First-principles data

We ran HSE06 on Mg4ZrZn5 in P4/mmm (remark: doubtful: it includes the strain energy of another functional's geometry) and found that its E_form is -0.11 eV per atom.
We ran r2SCAN+rVV10 on a CaZn3Ga(100) slab in I4mm (slab thickness = 6.3 Å) and found that its electronic DOS in a window of about ±0.2 eV centered on the Fermi energy is 0.527 states/eV per atom.
We ran r2SCAN+SOC on a neutral zinc-on-hafnium antisite (Zn_Hf) in ordered Hf0.5Zr0.5Zn in P4/mmm (32-atom supercell, elemental reference states) and found that its formation enthalpy is 0.75 eV.
We ran MS-PBEl on Y2NiCuC in P4/mmm and found that its electronic DOS in a window of about ±0.4 eV centered on the Fermi energy is 0.612 states/eV per atom.